First-principles data

With MS-PBEl, we obtain for CuAuAgIn2Sn (space group No. 25) an average DOS within approximately ±0.4 eV of the Fermi level of 0.347 states/eV per atom.

Calculations on SiC (space group C2) with DFT-PBEsol yield an average DOS within approximately ±0.4 eV of the Fermi level of 0.212 states/eV per atom.

Calculations on Pt2CuAl (space group No. 123) with rVV10 yield an average DOS within approximately ±0.4 eV of the Fermi level of 0.211 states/eV per atom.

Calculations on RuNi3Ge2 (space group Pmc21) with MS-PBEl yield an average DOS within approximately ±0.4 eV of the Fermi level of 0.640 states/eV per atom.

Calculations on Hf3PdCu2Zn3 (space group No. 189) with optB86b-vdW yield an average DOS within approximately ±0.4 eV of the Fermi level of 0.672 states/eV per atom.

With MS-PBEl, we obtain for a neutral C vacancy (site 1 of 6) in Ta3NbV2C6 (space group P3m1) (48-atom cell) an average DOS within approximately ±0.4 eV of the Fermi level of 0.397 states/eV per atom.

With rev-vdW-DF2, we obtain for bismuth substituting for titanium (Bi(Ti)) in delta′-Ti2N (space group No. 141) (1 in every 20 substituted) an average DOS within approximately ±0.4 eV of the Fermi level of 0.610 states/eV per atom.

Calculations on tungsten substituting for zirconium (W(Zr)) in ZrNi4P2 (space group No. 136) (1 in every 4 substituted) with DFT-r2SCAN yield an average DOS within approximately ±0.4 eV of the Fermi level of 0.666 states/eV per atom.

Calculations on Ge substituting for Al (12-fold site) in Mn3CoAl4 (space group P4/mmm) (1 in 16) with MVS (remark: doubtful) yield an average DOS within approximately ±0.4 eV of the Fermi level of 0.548 states/eV per atom, a spin polarisation near the Fermi level of -21.59 %, a total spin magnetic moment of the cell of 34.65 μ_B and a maximum local spin moment of 3.199 μ_B.

Calculations on ordered Hf0.75Ti0.25N (space group No. 123) with HSE12s yield an average DOS within approximately ±0.4 eV of the Fermi level of 0.308 states/eV per atom.

Calculations on YbAgBi (space group No. 186) with DFT-HSE06 (remark: doubtful) yield an average DOS within approximately ±0.4 eV of the Fermi level of 0.058 states/eV per atom.

With DFT-HSE06, we obtain for Ti5GeSi2 (space group No. 69) an average DOS within approximately ±0.4 eV of the Fermi level of 0.725 states/eV per atom.

Calculations on osmium substituting for iron (Os(Fe)) (9-fold site) in Fe3Al4 (space group No. 139) (1 in every 15 substituted) with DFT-r2SCAN yield an average DOS within approximately ±0.4 eV of the Fermi level of 0.548 states/eV per atom, a spin polarisation near the Fermi level of -27.65 %, a total spin magnetic moment of the cell of 24.24 μ_B and a maximum local spin moment of 2.318 μ_B.

Calculations on TaNbMoAl9 (space group No. 8) with DFT-HSE06 yield an average DOS within approximately ±0.4 eV of the Fermi level of 0.118 states/eV per atom, a spin polarisation near the Fermi level of 12.14 % and a maximum local spin moment of 0.561 μ_B.

With r2SCAN+SOC, we obtain for a neutral H interstitial in Sc2IrPt (space group Cmmm) (32-atom cell) an average DOS within approximately ±0.4 eV of the Fermi level of 0.458 states/eV per atom.

Calculations on the neutral hafnium vacancy (V(Hf)) in HfTa3Nb2N6 (space group No. 156) (48 atoms/cell) with DFT-HSE06 yield an average DOS within approximately ±0.4 eV of the Fermi level of 0.179 states/eV per atom.

Calculations on a neutral rhodium antisite on the lanthanum site (Rh(La)) in La2Rh3Al (space group No. 166) (24 atoms/cell) with optB88-vdW yield an average DOS within approximately ±0.4 eV of the Fermi level of 0.518 states/eV per atom.

With DFT-r2SCAN, we obtain for a neutral platinum antisite on the zinc site (Pt(Zn)) (site 2 of 2) in TaPt4Zn3 (space group No. 123) (32 atoms/cell) an average DOS within approximately ±0.4 eV of the Fermi level of 0.364 states/eV per atom.

With DFT-r2SCAN, we obtain for MnFe14Zn (space group No. 65) an average DOS within approximately ±0.4 eV of the Fermi level of 0.749 states/eV per atom, a spin polarisation near the Fermi level of -55.55 % and a maximum local spin moment of 3.278 μ_B.

With DFT-PBEsol, we obtain for cadmium substituting for iron (Cd(Fe)) in Sc2FeS4 (space group No. 141) (1 in every 4 substituted) an average DOS within approximately ±0.4 eV of the Fermi level of 0.394 states/eV per atom, a spin polarisation near the Fermi level of -95.01 %, a total spin magnetic moment of the cell of 12.03 μ_B and a maximum local spin moment of 3.187 μ_B.

With DFT-r2SCAN, we obtain for Ba3ZrRu2O9 (space group No. 194) an average DOS within approximately ±0.4 eV of the Fermi level of 0.459 states/eV per atom.

Calculations on Ti2Mo3Si4 (space group No. 14) with DFT (LDA) yield an average DOS within approximately ±0.4 eV of the Fermi level of 0.724 states/eV per atom.

With BEEF-vdW, we obtain for bromine substituting for sulfur (Br(S)) in NiRh2S4 (space group No. 141) (1 in every 16 substituted) an average DOS within approximately ±0.4 eV of the Fermi level of 0.614 states/eV per atom.

Calculations on the neutral selenium vacancy (V(Se)) (site 1 of 3) in Sc5GeSe5 (space group No. 2) (33 atoms/cell) with DFT-HSE06 yield an average DOS within approximately ±0.4 eV of the Fermi level of 0.319 states/eV per atom.